DFT results

According to PET-OMAD-S (machine-learned potential), AgAlSeTe [#9] has a shear modulus (Hill average) of 16.93 GPa, a Young's modulus (Hill average) of 45.84 GPa, a highest zone-centre vibration of the computed cell of 340.0 cm⁻¹, a Poisson's ratio (Hill average) of 0.353, a longitudinal speed of sound in a polycrystal of 3.766 km/s and a transverse speed of sound in a polycrystal of 1.793 km/s.
At the PBEsol level, Ag2HgSiS4 [#31] (remark: doubtful) shows a mean electronic relative permittivity of 7.997 and a long-wavelength refractive index (mean over directions) of 2.828.
According to LMBJ, CaMg2AsSb [#156] has a computed smallest direct gap of 1.730 eV.
According to r2SCAN, ScZrGa [#107] has an elastic constant C13 of 81.79 GPa, an elastic constant C33 of 110.3 GPa, an elastic constant C44 of 88.68 GPa, a Poisson's ratio (Hill average) of 0.296, a longitudinal speed of sound in a polycrystal of 5.169 km/s and a transverse speed of sound in a polycrystal of 2.783 km/s.